Compound & Symmetry & System & Method & Average surface stress (f_xx + f_yy)/2 (positive in tension) [N/m] \\
\hline
Hg2Cd2ZnSe5 & I-4m2 & (1110)-oriented surface, terminated by Hg2Cd2ZnSe5 over Hg2Cd2ZnSe5 & r2SCAN+rVV10 & 0.3 \\
BaCuAs & P63/mmc & (10-12) surface, ending in CuAs over 2 Ba & r2SCAN+rVV10 & 0.3 \\
NbPd3Zn2 & P4/mmm & (100)-oriented surface, terminated by a half layer of NbZn2 over 3 Pd & DFT-r2SCAN & 2.3 \\
BaPd4B & Pnma & (011)-oriented surface, terminated by BaPd over PdB & DFT-r2SCAN & 1.3 \\
Zr3GaO & Cmcm & (130)-oriented surface, terminated by Ga over Zr & DFT-r2SCAN & 2.1 \\
3R-AgNiO2 & R-3m & (10-11) surface, ending in half a plane of Ni over O & DFT-r2SCAN & -0.1 \\
CdZn7Se8 & F-43m & (100)-oriented surface, terminated by a half layer of Zn over 4 Se & DFT-r2SCAN & -0.2 \\
Ca5MgZn2 & I4/mcm & (001)-oriented surface, terminated by a half layer of Mg over 2 Ca & DFT-r2SCAN & 0.2 \\
Ag2GeTe2Se & Cmc2_1 & (110)-oriented surface, terminated by GeTeSe over Ag & r2SCAN+rVV10 & 0.2 \\
SrRh6SiAs3 & P-6m2 & (11-20)-oriented surface, terminated by As over 2 Rh & DFT-r2SCAN & 2.1 \\
CsCl-type LaCd & - & (111)-oriented surface, terminated by a half layer of Cd over La & DFT-r2SCAN & 0.9 \\
Mn2FeAl3 & P4/mmm & (103)-oriented surface, terminated by Mn2FeAl3 over Mn2FeAl3 & DFT-r2SCAN & 0.8 \\
Sc3Rh4Zn & R-3m & (11-20)-oriented surface, terminated by Sc3Rh4Zn over Sc3Rh4Zn & DFT-r2SCAN & 2.3 \\
CaNi12B6 & R-3m & (10-11)-oriented surface, terminated by a half layer of Ca over 2 Ni & DFT-r2SCAN & 1.9 \\
L12 Fe3Al & - & (111)-oriented surface, terminated by Fe3Al over Fe3Al & DFT-r2SCAN & 1.7 \\
BiIrO4 & P2_1/c & (10-1)-oriented surface, terminated by 2 O over O & DFT-r2SCAN & 1.2 \\
Ba2Sn3O8 & C2/m & (100)-oriented surface, terminated by Ba over O & DFT-r2SCAN & 0.1 \\
NbCoAs & Pnma & (001)-oriented surface, terminated by Co over As & DFT-r2SCAN & 2.9 \\
NaCl-type DySb & - & (111)-oriented surface, terminated by a half layer of Sb over Dy & r2SCAN+rVV10 & -0.2 \\
Cs3NaPt2(CN)8·3H2O & C2/c & (010)-oriented surface, terminated by Cs (out of CsH2) over Pt2C8N6, 2 N, 2 H (out of CsH2) and 4 H & r2SCAN+rVV10 & 0.0 \\
AuSbTe & C2/c & (010) surface, ending in AuSb over Te & r2SCAN+rVV10 & 0.2 \\
Ba3Zn2P4 & C2/m & (010)-oriented surface, terminated by Ba3Zn2P4 over Ba3Zn2P4 & r2SCAN+rVV10 & 0.4 \\
MnInGaF6 & P312 & (2-1-14) surface, ending in 2 F (out of MnInGaF4) over F, MnInGaF2 (out of MnInGaF4) and F & r2SCAN+U & 0.3 \\
Cu2Sb-type MnAlGe & - & (101)-oriented surface, terminated by Al over Mn & DFT-r2SCAN & -0.6 \\
MnU2N3 & Immm & (011)-oriented surface, terminated by a half layer of Mn over N & DFT-r2SCAN & -0.3 \\
Sc6O & P-31m & (2-1-11)-oriented surface, terminated by 3 Sc over O & DFT-r2SCAN & 0.8 \\
Ag2VO2(PO4) & C2/m & (201) surface, ending in 2 Ag over O & DFT-r2SCAN & 0.4 \\
HfTaCr4 & F-43m & (110)-oriented surface, terminated by a half layer of Cr over HfTaCr2 & DFT-r2SCAN & 3.1 \\
β-BaCu4S3 & - & (150)-oriented surface, terminated by a half layer of Cu over BaS3 & DFT-r2SCAN & -0.1 \\
LaScSi & I4/mmm & (001)-oriented surface, terminated by La over Si & DFT-r2SCAN & 1.5 \\
Nb4CoSi & P4/mcc & (101)-oriented surface, terminated by 2 Nb over CoSi & DFT-r2SCAN & 2.4 \\
Mo2As3 & C2/m & (001) surface, ending in MoAs over As & DFT-r2SCAN & 1.6 \\